Computed values

The neutral As vacancy in Cs2AuAs [Cmcm, orthorhombic] (32 atoms/cell) was studied in DD-RSH-CAM (remark: doubtful), where its total spin moment per cell equals 1 μB. Within rVV10, a Ta-on-Mo substitution in ZnTeMoO6 [P2_12_12, orthorhombic] (1 of 4 replaced) is found to have a total spin moment per cell of 0.941 μB and a maximum local spin moment of 0.192 μB. A Sb-on-Sn substitution (8-fold site) in Sr5Sn3 [Fmmm, orthorhombic] (1 of 12 replaced) was studied in r²SCAN+D3(BJ) (remark: doubtful: the moment doesn't fit the electron count, so bands are partly filled on this k-mesh), where its total spin moment per cell equals 0.750 μB and its maximum local spin moment equals 0.109 μB. Mn substituting for Hf in cubic Hf3N4 [I-43d] (16.7% Mn) was studied in LDA, where its total spin moment per cell equals 3 μB and its maximum local spin moment equals 2.458 μB. Neutral interstitial Ag in TiAgF6 [P-1, triclinic] (32 atoms/cell) was studied in r2SCAN, where its total spin moment per cell equals 3 μB and its maximum local spin moment equals 0.585 μB. Within mBEEF, a Mg-on-Nb substitution in layered LiNbO2 (1 of 8 replaced) (remark: doubtful: the moment doesn't fit the electron count, so bands are partly filled on this k-mesh) is found to have a total spin moment per cell of 1.373 μB and a maximum local spin moment of 0.298 μB. Within HSE06, Sr substituting for Ba in Ba4Fe3PbO12 [Im-3m] (1 in 8) is found to have a total spin moment per cell of 24 μB and a maximum local spin moment of 3.665 μB. A neutral P vacancy (site 3 of 4) in InAl2P3 [R3] (48-atom cell) was studied in LDA, where its total spin moment per cell equals 1 μB and its maximum local spin moment equals 0.178 μB. Within PBEsol, a neutral As vacancy in BaMnAs2O8 [C2/m] (36-atom cell) (remark: not the ground state) is found to have a total spin moment per cell of 8 μB and a maximum local spin moment of 2.561 μB. Within PBEsol, a P-on-O substitution (site 2 of 4) in TiO2(B) [C2/m, monoclinic] (1 of 24 replaced) is found to have a total spin moment per cell of 1 μB and a maximum local spin moment of 0.304 μB. A neutral Se vacancy in CaFeOSe [P21] (32-atom cell) was studied in revTPSS (remark: doubtful), where its total spin moment per cell equals 4 μB and its maximum local spin moment equals 3.273 μB. Within r²SCAN+rVV10, an Ag-on-Zn substitution in ZnGeO3 [Pnma, orthorhombic] (1 of 8 replaced) is found to have a total spin moment per cell of 1 μB and a maximum local spin moment of 0.455 μB. A vanadium-on-Zr substitution in ordered Zr0.5Ti0.5Te2 [P2/m, monoclinic] (1 of 4 replaced) was studied in HISS, where its total spin moment per cell equals 1.996 μB and its maximum local spin moment equals 2.101 μB. An Al-on-vanadium substitution in MgVO3 [Cmcm, orthorhombic] (1 of 8 replaced) was studied in PBEsol+U, where its total spin moment per cell equals 5.999 μB and its maximum local spin moment equals 1.035 μB. Within r2SCAN, a vanadium-on-Cr substitution (6-fold site) in Cr3AgO8 [P-1, triclinic] (1 of 9 replaced) is found to have a total spin moment per cell of 8 μB and a maximum local spin moment of 2.411 μB. A Pb-on-Ga substitution in YGaAl2N4 [Pm, monoclinic] (1 of 4 replaced) was studied in TASK, where its total spin moment per cell equals 0.997 μB and its maximum local spin moment equals 0.202 μB. Within r²SCAN+D3(BJ), Ru substituting for Sn in Ruddlesden-Popper Ba2SnO4 [I4/mmm] (1 in 5) is found to have a total spin moment per cell of 2 μB and a maximum local spin moment of 1.240 μB. Within BEEF-vdW, a Ba-on-Ca substitution in CaCu3O4 [Cmmm, orthorhombic] (1 of 4 replaced) (remark: doubtful: the moment doesn't fit the electron count, so bands are partly filled on this k-mesh) is found to have a total spin moment per cell of 2.891 μB and a maximum local spin moment of 0.360 μB. A Co-on-In substitution in chalcopyrite CuInSe2 (1 of 10 replaced) was studied in r2SCAN, where its total spin moment per cell equals 2.015 μB and its maximum local spin moment equals 2.302 μB. A Ti-on-In substitution in InPO4 [I4_1/amd, tetragonal] (1 of 8 replaced) was studied in Hartree-Fock, where its total spin moment per cell equals 1 μB and its maximum local spin moment equals 0.887 μB. Within LDA, a Mo-on-Ta substitution in M'-YTaO4 [P2/c, monoclinic] (1 of 4 replaced) is found to have a total spin moment per cell of 1 μB and a maximum local spin moment of 0.706 μB. Neutral Co on the Ti site (site 3 of 3) in Ti3TaCoAl5 [P4mm, tetragonal] (40 atoms/cell) was studied in r2SCAN (remark: doubtful), where its total spin moment per cell equals 4.6 μB. Within PBEsol, a P-on-O substitution (4-fold site) in orthorhombic CaZrO3 (1 of 24 replaced) is found to have a total spin moment per cell of 1 μB and a maximum local spin moment of 0.311 μB. Ru substituting for Si in orthorhombic SiSe2 [Ibam] (1 in 12) was studied in r2SCAN, where its total spin moment per cell equals 2 μB and its maximum local spin moment equals 1.148 μB.